First-principles data

formula  symmetry  functional  remark  NaF–NaBr mixing energy (Fm-3m endmembers as reference) [meV per atom]
Na4BrF3  Pm-3m, no. 221  DFT (PBE)  doubtful: the cell and its end members may not have kept one structure  189.6